First-principles data

compound, system, theory, remark, result
alpha-silicon nitride, "substitutional Be on the Si site (BeSi), 6c site, 4-fold coordinated by nitrogen, average site–N distance 1.73 Å", r²SCAN with HSE06 band edges, a further charge may be stable, "maximum stable charge state, q_max 0.00 e; minimum stable charge state -2 e"
Si(nPr)(OMe)3 adsorbed on amorphous SiO2 with 4.1 F per nm², "molecular adsorption, coverage 0.69 nm⁻²", r²SCAN+rVV10, "not checked against measurements; one small patch, and a learned potential made the glass; the surface is metastable, as it has a lower form", binding energy to the surface (negative if bound) -0.85 eV
InGaZnO4 in the amorphous phase, "In atom (neighbours O at 2.05, 2.14, 2.15 and 2.44 Å; H at 1.81 Å; nearest metal Zn at 3.11 Å; 1.81 Å from the defect) at an O vacancy holding one H (charge 0; as H on metal; the missing O was bonded to 2 In and 1 Zn; nearest metals In at 1.9 Å, In at 2.2 Å, Zn at 2.4 Å, Ga at 3.4 Å and Ga at 3.6 Å)", r2SCAN meta-GGA, a learned potential made the glass; it may ionize in a larger cell; this form is never the stable one in HSE06, Ns↑ − Ns↓ in the atom's PAW sphere 0.043 electrons; atomic p spin population (PAW sphere) 0.035 electrons; spin-up minus spin-down d occupation in the atom's PAW sphere 0.003 electrons
fragmentation of a free Ir(CO) molecule into CO⁺ + Ir⁻ by inelastic electron scattering, -, r²SCAN-D4//ωB97X-D3(BJ), not checked against measurements, thermochemical threshold at 0 K 15.38 eV
gas-phase abstraction Rh(C2H4)2(acac) + H → Rh(CH3C(O)CHC(CH2)O)(C2H4)2 + H2, acac: acetylacetonate, transition-state theory with Eckart tunneling on ωB97M-V//ωB97X-D3(BJ), not checked against measurements, log10 k_HPL at 100 °C (k in cm³/molecule/s) -14.5; log10 k_HPL at 200 °C (k in cm³/molecule/s) -13.7; log10 k_HPL at 300 °C (k in cm³/molecule/s) -13.1; log10 k_HPL at 400 °C (k in cm³/molecule/s) -12.7
SiMe3Cl adsorbed on bare monoclinic ZrO2(-111), "coverage 0.75 per nm², intact", RPBE-D3//r²SCAN+rVV10, "not checked against measurements; at best metastable, as a reacted form is lower in r2SCAN+rVV10", binding energy to the surface (negative if bound) -0.64 eV
1 ML pseudomorphic Au/Ru(0001), -, r²SCAN+rVV10, the added element's arrangement is assumed, d-band centre of top-layer Au with respect to EF -4.28 eV
"Mn–Co pair (neutral atoms, isolated)", "state: lowest found, energy reference: free atoms", scalar-relativistic r²SCAN, not checked against measurements; r2SCAN's free Co atom has a configuration that isn't the lowest in CCSD(T), interatomic potential at 0.8 Å 174.2 eV; interatomic potential at 0.9 Å 101.4 eV; interatomic potential at 1 Å 58.45 eV; interatomic potential at 1.1 Å 33.20 eV; interatomic potential at 1.2 Å 18.91 eV; interatomic potential at 1.3 Å 11.06 eV